Calculated properties

clean (100) surface of TiN, N atom (bonded to 2 C and Zr, and to Ti of the surface; N-C 1.46 to 1.47 Å, N-Zr 2.33 Å, N-surface Ti 2.26 Å; one of 2 alike) of intact adsorbed ZrCp(NMe2)3, adsorbed at a surface density of 0.86 × 10¹⁴ per cm² by r2SCAN ΔSCF on r2SCAN+rVV10 geometries (remark: its lab check passed, but had no case like this) → initial-state N 1s chemical shift referenced to the substrate signal 0.75 eV
Ir(111), with a quarter layer of O in fcc hollows (2×2), N atom (bonded to 2 C and Zr; N-C 1.45 Å, N-Zr 2.11 Å) of intact adsorbed ZrCp(NMe2)3, coverage 0.98 per nm² by r2SCAN ΔSCF on r2SCAN+rVV10 geometries (remark: not checked against measurements) → initial-state part of the N 1s shift (relative to N bonded to 2 C and Zr in gaseous ZrCp(NMe2)3, after adding the adsorbate-free surface's work function) 1.77 eV